DFT results

monoclinic Ti₄Ni₄SnGeSi₂ [Pm] by r²SCAN (remark: doubtful: it includes the strain energy of another functional's geometry) -> E_mix (ref. Ti₂Ni₂GeSi and Ti₂Ni₂SnSi, both Pmn21) 12.70 meV atom⁻¹